[HSE06 with a spin-orbit shift] BiBrTe/ZrNBr vdW heterojunction: calculated energy gap of ZrNBr = 2.579 eV, calculated energy gap of BiBrTe = 1.226 eV
[r²SCAN+rVV10] Cs₂TaI₆ (space group Fm-3m): mean Cs Bader volume = 39.2 Å^3, mean Ta Bader volume = 15.4 Å^3, mean I Bader volume = 47.3 Å^3